First-principles data

formula, symmetry, theory, result
ordered HgSe₀.₇₅S₀.₂₅, "Pmn2₁, No. 31", r²SCAN, calculated band gap Eg 0.00 eV
MnCo₅Ga₆, "Immm, No. 71", r²SCAN, ρ 8.82 g/cm^3; energy relative to competing phases 42 meV per atom; E_coh 3.83 eV atom⁻¹; Fermi-level density of states 0.31 per eV per atom